We ran DFT (PBEsol) on AgKC₂N₂ (space group R-3m) (uniaxial strain ε = -3% along [1-100]) (remark: doubtful) and found that its hole mass (harmonic mean over directions) is 2.512 m_e.
We ran hybrid DFT (HSE06) on CuLaCa₂Se₄ (space group Cmmm) and found that its computed band gap is 2.2 eV.
When rock-salt LaSb is calculated with DFT-LDA, the density of states within about 0.2 eV of the Fermi level is 0.161 states/eV per atom, the mean Fermi velocity is 6.067 10⁵ m/s and the energy relative to the P4/mmm structure is -275.7 meV/atom.
When Zr2MoCoIr2Si3 (space group Amm2) is calculated with MACE-MPA-0 (machine-learned potential), the shear modulus (Hill average) is 96.97 GPa, the Young's modulus (Hill average) is 252.4 GPa, the Poisson's ratio (Hill average) is 0.302, the longitudinal speed of sound in a polycrystal is 5.859 km/s, the transverse speed of sound in a polycrystal is 3.123 km/s and the elastic Debye temperature is 421.6 K.
When Pd₇Ta (space group C2/m) is calculated with DFT (r2SCAN) (remark: doubtful: two programs disagree under PBEsol), the extinction coefficient at 589 nm is 4.359.
We ran AM05 on Al₄Cu₄NiCo (space group Cm) and found that its computed band gap is 0.0 eV.
We ran HSE06@PBE on ordered ZnSe₀.₅Te₀.₅ (space group P-4m2) and found that its computed smallest direct gap is 1.877 eV. In experiments on ZnSe0.5Te0.5 (alloy, F-43m), the band gap is 2.3 eV.
When Sn₂Rh (space group Pnma) ([001]–[100] shear strain: +5.4%) is calculated with DFT-LDA, the density of states within about 0.4 eV of the Fermi level is 0.486 states/eV per atom.
We ran vdW-DF2 on MnP-type NiGe ([010]–[100] shear strain: +1.5%) and found that its density of states within about 0.2 eV of the Fermi level is 0.325 states/eV per atom.
When V3Pd7 (space group C2/m) (spins ferromagnetic) is calculated with DFT (r2SCAN), the net magnetic moment is 0.6 μB/atom.
When Co₆FeMn (space group I4/mmm) is calculated with BEEF-vdW, the net magnetic moment is 1.5 μB/atom.
We ran DFT (r2SCAN) on Mo₅MgTe₈ (space group F-43m) and found that its formation energy is 0.0 eV/atom.
When ordered AlAs₀.₃₇₅Sb₀.₆₂₅ (space group R3m) (R3m configuration, 25% heteroatomic pairs) is calculated with hybrid DFT (HSE06), the volume is 27 Å³/atom.
We ran DFT (r2SCAN) on Mn₄P₂O₉ (space group Pnma) and found that its net magnetic moment is 1.3 μB/atom.
We ran r2SCAN+D3(BJ) on C₄H₈N₂O₄ (space group C2/m) (pressurized to 4 GPa) and found that its computed smallest direct gap is 3.341 eV.
When ordered AlP₀.₅As₀.₅ (space group P-3m1) is calculated with PET-OMat-S (machine-learned potential), the elastic constant C44 is 19.14 GPa, the Poisson's ratio (Hill average) is 0.344, the longitudinal speed of sound in a polycrystal is 5.645 km/s, the transverse speed of sound in a polycrystal is 2.753 km/s and the elastic Debye temperature is 354.9 K.